Simulation summary

amorphous W₅₀Si₂₀N₃₀ with one W atom replaced by Zn, site average by r²SCAN (remark: not checked against measurements; a learned potential made the glass; only 2 sites gave a value; sites were chosen for an easy hop of the host's atom) → energy barrier for hopping into an adjacent W vacancy 0.34 eV